DFT (PBEsol) predicts that Na3BrI2 in Cc (ordered, space group P1, 56% unlike pairs) has an electron band mass of 0.36 m_0.